First-principles data

Ti2Si (space group I4/mcm), (312) surface; DFT (r2SCAN); workfunction: 3.90 eV
(0001) Ti$_2$TlC surface (space group P6$_3$/mmc); DFT-PBEsol; surface energy: 1.81 J m-2
(001) Cu$_2$HgSnSe$_3$S surface (space group Cm); r2SCAN+rVV10; surface energy: 0.43 J m-2
Sr$_2$FeCrAsO$_3$ (space group P4/nmm), neutral $\mathrm{V_{O}}$; DFT (r2SCAN); M$_{tot}$(with vacancy) − M$_{tot}$(pristine): 0.15 μB
YHf5N6 (space group C2/m); DFT (r2SCAN); elongation ratio of the Wulff shape: 1; particle flatness (Wulff model): 1.01; mean surface energy of the equilibrium morphology: 1.569 J m-2; formation energy at a particle size of 5 nm: -1.721 eV atom⁻¹
Mn$_6$Si$_2$B (space group P-62m), double counting: fixed, kelvin: 600; r2SCAN+DMFT at 600 K with a fixed double counting, paramagnetic; DMFT-calculated electronic gap of the paramagnet: 0.0 eV; maximum DMFT instantaneous local moment √⟨m_z²⟩: 2.76 μB
(101) CuAl2-type FeSn$_2$ surface; RPBE; ΔE$_{ads}$(COOH) at the RPBE level: -0.18 eV; ΔE$_{ads}$(HCOO) at the RPBE level: -0.81 eV; E$_{ads}$(COOH) − E$_{ads}$(HCOO) (RPBE): 0.634 eV
BaLaCuTe$_3$ (space group Pnma); DD-r2SCANH with spin-orbit coupling; calculated band gap: 1.42 eV
(01-17) Hf$_5$Sn$_2$ surface (space group P-3m1); DFT (r2SCAN); workfunction: 3.94 eV
Sc$_3$Se$_2$S (space group Immm); r2SCAN+rVV10; elongation ratio of the Wulff shape: 1; particle flatness (Wulff model): 1.02; surface area fraction of the dominant form on the equilibrium crystal shape: 61 %; mean surface energy of the equilibrium morphology: 0.695 J m-2; formation energy at a particle size of 5 nm: -1.821 eV atom⁻¹; equilibrium morphology sphericity: 0.82
Li4Co3Ti3O7(TeO6)(TeO3) (space group Cm); r2SCAN+U; shear modulus: 60 GPa; Young's modulus E: 152 GPa
BaSrZrNbO$_6$ (space group P4mm); DFT (r2SCAN); magnetic moment per atom: 0.00 Bohr magnetons per atom
Mg$_3$Nb$_2$O$_8$ (space group I4$_1$/a); hybrid DFT (HSE06); calculated E$_g$ (direct): 5.44 eV; calculated band-gap energy (incl. SOC): 5.37 eV; volumetric mass density: 4.37 g/cm3; energy relative to the most stable decomposition products: 61 meV per atom
Cu$_2$Cd$_3$P$_{10}$ (space group R3m); hybrid DFT (HSE06); calculated E$_g$ (direct): 1.66 eV
Sc$_6$O (space group P-31m); DFT (r2SCAN); magnetic moment per atom: 0.00 Bohr magnetons per atom
FeSi$_3$ (space group P2$_1$/m); DFT (r2SCAN); magnetic moment per atom: 0.00 Bohr magnetons per atom
quadruple perovskite CaCu$_3$Ru$_4$O$_{12}$; DFT (r2SCAN); calculated band gap: 0.00 eV
Zr2Sb (space group I4/mmm), (112) surface; DFT (r2SCAN); workfunction: 3.81 eV
pyrite-type CdSe$_2$; DD-r2SCANH with spin-orbit coupling; DD-r2SCANH minimum direct gap minus fundamental gap: 0.23 eV
CuZn$_2$InSe$_4$ (space group I-42m); r2SCANh; magnetic moment per atom: 0.00 Bohr magnetons per atom
(10-17) Sb$_4$Se$_3$ surface (space group R-3m); r2SCAN+rVV10; surface energy: 0.47 J m-2
(-111) AgFeV$_2$O$_7$ surface (space group P-1); r2SCAN+U; surface energy: 0.48 J m-2
ZnGaSbTe (space group R3m); r2SCAN+rVV10; volumetric mass density: 5.62 g/cm3; energy relative to the most stable decomposition products: 25 meV per atom; atomization energy per atom: 2.83 eV atom⁻¹
Pd20Sb7 (space group R-3), (21-31) surface; r2SCAN+rVV10; surface energy: 1.52 J m-2
CaGeN2 (space group I-42d); r2SCAN+rVV10; volumetric mass density: 4.50 g/cm3; energy relative to the most stable decomposition products: -141 meV per atom; atomization energy per atom: 4.83 eV atom⁻¹
Ca$_2$PdIn$_8$ (space group P4/mmm); DFT (r2SCAN); formation energy: -0.44 eV atom⁻¹
Fe$_2$Ir$_3$ (space group R-3m), isolated Zn impurity; DFT (r2SCAN); solution enthalpy ΔH$_{sol}$ of zinc: -0.38 eV; enthalpy of solution of Zn at saturation: 0.16 eV; ΔV$_{rel}$(Zn): 1.1 Å³
(0001) Rh$_2$PtSn$_4$ surface (space group R-3m); DFT (r2SCAN); surface energy: 0.79 J m-2
CuHg2InS4 (space group Pmn21); DFT (r2SCAN); volumetric mass density: 6.24 g/cm3; energy relative to the most stable decomposition products: 15 meV per atom; atomization energy per atom: 2.80 eV atom⁻¹; density of states at the Fermi level: 0.00 per eV per atom
(105) Mn$_3$Co$_4$Ge surface (space group I4/mmm); DFT (r2SCAN); surface energy: 2.33 J m-2
CrB-type ZrNi; DFT (r2SCAN); volumetric mass density: 7.52 g/cm3; energy relative to the most stable decomposition products: -68 meV per atom; atomization energy per atom: 5.63 eV atom⁻¹; density of states at the Fermi level: 0.49 per eV per atom; vs measured: cohesive energy = 5.88 eV per atom (B33 (CrB type))
LiCo$_4$O$_8$ (space group R-3m); DFT (r2SCAN); formation energy: -1.27 eV atom⁻¹